amorphous Ta36Si14N50 with one added Cu atom, atom relaxed after insertion at the largest voids, unweighted mean over sites by PBEsol on r2SCAN geometries (remark: the same calculation in r2SCAN missed its lab check; a learned potential made the glass; other atoms move most in some hops; some hops end in hardly any well; the glass settled further at some sites; an estimate, as the glass settled further at some sites; single hops understate the barrier to diffusion) -> solution energy at the transition state of the lowest-barrier hop (bulk Cu reference) 1.50 eV